At the r2SCAN on HSE06 geometries level, the complex formed by a Hf atom occupying an In lattice site and the In vacancy (HfIn–VIn) in InGaZnO₄ (P2/m) (Ga and Zn ordered in rows, charge -1, spin 1/2, on the In site with 6 O at a mean 2.19 Å and the In site with 6 O at a mean 2.19 Å, about C1 symmetry, nucleus: In with 6 O at 2.14 to 2.22 Å, 5.07 Å from the atom with the most spin) (remark: the sign means little, as η is near 1) shows a quadrupole coupling eQVzz/h of ¹¹⁵In of 149 MHz.
According to hybrid DFT (HSE06), the In vacancy (VIn) in bixbyite In₂O₃ (Ia3̄) (charge -2, spin 1/2, on the In site with 6 O at a mean 2.19 Å, about C1 symmetry, nucleus: In with 6 O at 2.09 to 2.28 Å, 4.91 Å from the atom with the most spin) (remark: this charge is never the stable one) has a quadrupole coupling eQVzz/h of ¹¹⁵In of -139 MHz, a field-gradient asymmetry η of 0.86, a net spin on the atom (in its Voronoi cell) of 0.000 electrons and a net s spin on the atom (in its PAW sphere) of -0.001 electrons.